r²SCAN+rVV10//rev-vdW-DF2 run on surface reaction Rh(CF3C(O)CC(CF3)O)_ads → Rh_ads + CF3C(O)CC(CF3)O_ads on Rh(111) (remark: this method puts whole depositions too far uphill; the slab's lower magnetic state isn't used) finished: reaction energy for separately adsorbed reactants and products = 0.48 eV
r²SCAN+rVV10//rev-vdW-DF2 run on Cl transfer from TiCpCl3* to AlH2* giving TiCpCl2* and AlH2Cl* on Al-terminated γ-TiAl(110) (remark: this method puts whole depositions too far uphill; the energy of spin polarization is rev-vdW-DF2's; a bond is so stretched that an adsorbate may be little more than its pieces; the slab's lower magnetic state isn't used) finished: reaction energy for separately adsorbed reactants and products = -1.45 eV
optB88-vdW//rev-vdW-DF2 run on surface dissociation step TiCl3* + * → TiCl2* + Cl* on N/Ti-terminated TiN(100) (remark: this method puts whole depositions too far uphill) finished: reaction energy for separately adsorbed reactants and products = 0.49 eV
optB88-vdW//r²SCAN+rVV10 run on clean Mo(110), reaction MoCl5 → MoCl4* + Cl* at a full inhibitor layer of ethanol (bound by EtOH → C2H5O* + ½ H2; 5.9 per nm²), 1.54 nm² of surface per supercell (remark: not checked against measurements; its electronic state is in doubt; other bonds change too; the inhibitors move aside, over an unknown barrier) finished: energy of the adsorbed products relative to the separated reactants = -3.22 eV
rev-vdW-DF2//r²SCAN+rVV10 run on amorphous HfO2 with 6.7 OH/nm², reaction O-H* + Hf(MeCp)2Me(OMe) → O-Hf(MeCp)2Me* + MeOH (Hf(MeCp)2Me(OMe) = methoxo(methyl)bis(methylcyclopentadienyl)hafnium) at a full inhibitor layer of butylphosphonic acid (bound by BuPO3H2 + OH* → PC4H10O3* + H2O; 3.3 per nm²), less one molecule per cell,, 1.19 nm² of surface per supercell (remark: not checked against measurements; a product has no bond to the surface, and might desorb; one patch of a glass that a learned potential made) finished: energy of the adsorbed products relative to the separated reactants = -0.28 eV, overall energy change of reaction from isolated reactants to isolated products = 0.19 eV
optB88-vdW//rev-vdW-DF2 run on surface reaction CH3C(CH2)CH2(ads) → tmm(ads) + H(ads) on Ru(10-11), tmm: trimethylenemethane (remark: not checked against measurements) finished: reaction energy for separately adsorbed reactants and products = -0.42 eV
HSE06-D3(BJ)//r²SCAN+rVV10 run on amorphous Si3N4 surface with 4.3 NH2 nm⁻² and 4.3 NH nm⁻², reaction [CH2O3S]H* + RuO4 → [CH2O3S]ORuO2(OH)* at a full inhibitor layer of methanesulfonic acid (bound by MeSO3H + NH2* → CH3SO3* + NH3; 3.4 per nm²), less one molecule per cell,, 1.16 nm² of surface per supercell (remark: not checked against measurements; its edge-sharing tetrahedra may be unusually reactive; one patch of a glass that a learned potential made; the slab has a lower form) finished: energy of the adsorbed products relative to the separated reactants = -1.78 eV
optB88-vdW//r²SCAN+rVV10 run on bare Cu(111), reaction RuO4 → RuO3* + O* at a full inhibitor layer of butanoic acid (bound by nPrCOOH → C4H7O2* + ½ H2; 6.1 per nm²), less one molecule per cell,, 1.48 nm² cell (remark: not checked against measurements; the inhibitors move aside, over an unknown barrier) finished: energy of the adsorbed products relative to the separated reactants = -1.86 eV
rev-vdW-DF2 run on the reaction Al(Me-amd)(C2H5)2* → Al(Me-amd)(C2H5)* + C2H5* on Al-terminated θ-CuAl2(001), Me-amd: N,N'-dimethylacetamidinate (remark: this method puts whole depositions too far uphill) finished: reaction energy for separately adsorbed reactants and products = -0.22 eV
RPBE//rev-vdW-DF2 run on reaction AlH(acac)* → Al(acac)* + H* on Ir(111), acac: acetylacetonate (remark: this method puts whole depositions too far uphill) finished: reaction energy for separately adsorbed reactants and products = 0.06 eV
HSE06-D3(BJ)//r²SCAN+rVV10 run on amorphous SiO2 with 4.1 OH/nm², reaction O-H* + Ru(acac)3 → O-Ru(acac)2* + Hacac (Ru(acac)3 = tris(acetylacetonato)ruthenium) at a full inhibitor layer of acetic acid (bound by AcOH + OH* → C2H3O2* + H2O; 3.4 per nm²), less one molecule per cell,, 1.45 nm² of surface per supercell (remark: not checked against measurements; one patch of a glass that a learned potential made; the slab has a lower form) finished: energy of the adsorbed products relative to the separated reactants = -0.37 eV, overall energy change of reaction from isolated reactants to isolated products = 0.04 eV
optB88-vdW//rev-vdW-DF2 run on reaction Si2* → 2 Si* on Si-terminated C54-TiSi2(111) (remark: not checked against measurements; the surface itself rearranges) finished: reaction energy for separately adsorbed reactants and products = 0.39 eV
r²SCAN+rVV10 run on Si(111) surface with each topmost Si atom bonded to one F atom, etch step (*Si)SiF3 + HCl(g) → *SiH + SiClF3(g) (HCl breaking the last Si-Si back bond; once the site has reacted with 2 F2), simulation box with 1.15 nm² in-plane area (remark: not checked against measurements; an adsorbed atom starts beneath the surface; may include the relief of strain in an etched pit; other bonds change too) finished: adsorbed product complex energy with respect to the isolated reactants = -1.10 eV
optB88-vdW//r²SCAN+rVV10 run on clean W(110), reaction HfCl4 → HfCl3* + Cl* at a full inhibitor layer of butyl(dimethylamino)dimethylsilane (bound by SiMe2(nBu)(NMe2) → SiC8H20N* + ½ H2; 2.0 per nm²), 1.48 nm² of surface per supercell (remark: not checked against measurements; the inhibitors move aside, over an unknown barrier) finished: energy of the adsorbed products relative to the separated reactants = -1.40 eV
HSE06-D3(BJ)//r²SCAN+rVV10 run on amorphous Al2O3 with 7.2 OH/nm², reaction [C5H7O2]* + Hf(NMe2)4 → NMe2* + [C5H7O2]Hf(NMe2)3* (Hf(NMe2)4 = tetrakis(dimethylamido)hafnium) at a full inhibitor layer of acetylacetone (enol) (bound by Hacac + OH* → C5H7O2* + H2O; 3.6 per nm²), 1.11 nm² of surface per supercell (remark: not checked against measurements; one patch of a glass that a learned potential made; the slab has a lower form) finished: energy of the adsorbed products relative to the separated reactants = 0.19 eV
r²SCAN+rVV10//rev-vdW-DF2 run on dissociation of adsorbed RuCl2(CO) into adsorbed RuCl2 and CO on the Al-terminated RuAl(100) surface (remark: this method puts whole depositions too far uphill) finished: reaction energy for separately adsorbed reactants and products = 1.73 eV
r²SCAN+rVV10//rev-vdW-DF2 run on reaction iPr-dad* → 2 CH3CH(CH3)NCH* on Al/Co-terminated CoAl(110), iPr-dad: 1,4-diisopropyl-1,4-diazabutadiene (remark: not checked against measurements; the slab's lower magnetic state isn't used) finished: reaction energy for separately adsorbed reactants and products = -0.73 eV
RPBE//r²SCAN+rVV10 run on Pt(111) with a terrace Br coverage of 0.9 nm⁻², etch step *PtBr + *Br → PtBr2(g) (the Pt is an adatom, and takes Br from the terrace), periodic surface cell, 1.07 nm² in area (remark: not checked against measurements; its electronic state is in doubt; the open-shell product is less sure) finished: net reaction energy after product desorption = 1.68 eV, E_des(product) = 1.97 eV
r²SCAN+rVV10 run on Ge(100)-(2×1), with one H on each dimer atom, etch step (*Ge)2GeF2 + F2(g) → (*Ge)GeF3 + *GeF (F2 breaking the Ge-Ge back bond; once the site has reacted with 1 HF), 1.28 nm² cell (remark: not checked against measurements) finished: E_rxn (product minus isolated reactants) = -6.17 eV, reaction energy from separated reactants to product at the most favorable site found = -6.36 eV
r²SCAN+rVV10//rev-vdW-DF2 run on the reaction AlH(CH3)2F* + TiF3* → Ti(CH3)F3* + AlH(CH3)F* on Al-terminated Al3Ti(110) (remark: this method puts whole depositions too far uphill; may include the slab's own magnetism) finished: reaction energy for separately adsorbed reactants and products = -0.71 eV
r²SCAN+rVV10//rev-vdW-DF2 run on elementary step Al(CH3)2Cl* + ScCl3* → Al(CH3)2Cl2* + ScCl2* on Al/Sc-terminated Al3Sc(111) (remark: this method puts whole depositions too far uphill) finished: reaction energy for separately adsorbed reactants and products = 1.08 eV
RPBE//rev-vdW-DF2 run on reaction Mo((CH3)3CN)2(N(CH3)2)N* + H* → Mo((CH3)3CN)2N* + HN(CH3)2* on Mo/N-terminated β-Mo2N(001) (remark: this method puts whole depositions too far uphill; the program warned about an electronic state) finished: reaction energy for separately adsorbed reactants and products = -0.05 eV